Computed values

Crystal & System & Method & Remark & Infrared intensity (per cell, summed over both in-plane directions) [km/mol] \\
\hline
amorphous SiO$_{2}$ slab bearing 4.1 OH per square nanometer of surface & band of the Si-O stretch of OH bonded to Si (the lower in wavenumber of 2 such; 2 modes per cell) at the reacting site after the step O-H* + SiMe3(OMe) → O-SiMe2(OMe)* + CH4, 1.5 nm² cell & DFT (PBEsol) & not checked against measurements; one small patch, and a learned potential made the glass; the product may have lower forms; rough, from few k-points & 620 \\